Simulation summary

- Sn3Ag3Cu4 in P3m1: DFT-r2SCAN enthalpy of formation 0.16 eV atom⁻¹